DFT results

Calculations on Ba2LaRuO6 [R-3] (+1% uniaxial strain along [11-20]) with optB88-vdW (remark: not the ground state) yield a net spin moment of 0.30 Bohr magnetons per atom.